First-principles data

[GFN1-xTB (tight binding)] Al3P2As [I-4m2], +0.5% biaxial strain in the (001) plane: frequency of the lowest Γ-point optical mode (negative values denote imaginary frequencies) = 83.12 cm⁻¹
[PET-OMat-S (machine-learned potential)] SiTe₈V₄ [F4̄3m] (remark: without LO-TO splitting): ω_max(Γ) = 288 cm⁻¹
[HSE12s+SOC] dihafnium sulfide [P6₃/mmc], +2.4% biaxial strain in the (10-10) plane: volume = 20.0 Å^3/atom
[hybrid DFT (HSE06)] zinc gallium selenide [P4̄2m]: crystallographic density D_x = 5.091 g/cm3, average nearest-neighbor distance ⟨d_NN⟩ = 2.438 Å, lattice constant a = 5.474 Å, c-axis length = 5.669 Å, mean bond length between the Se site and its 3 nearest neighbours = 2.445 Å; vs expt.: ZnGa2Se4 (phase not stated): density 5.21 g/cm³ (structure assignment uncertain)
[DFT (r2SCAN)] AlGa2AsO7 [Cm]: mean bond length between the As site and its 4 nearest neighbours = 1.670 Å
[LDA (VWN)] Ag₂Si₂Sr [I4/mmm], on the lattice of SrAg2Zn2: electronic DOS in a window of about ±0.2 eV centered on the Fermi energy = 0.348 states/eV per atom
[DFT (PBEsol)] Ba2Ir2Zn [Immm]: electron-phonon resistivity at 300 K = 66.5 μΩ cm
[r²SCAN+D3(BJ)] SrAgO2 [C2/m], +1.2% uniaxial strain along [001] (remark: doubtful): relative permittivity ε_r (electronic contribution, averaged over directions) = 9.329, long-wavelength index of refraction (isotropic average) = 3.054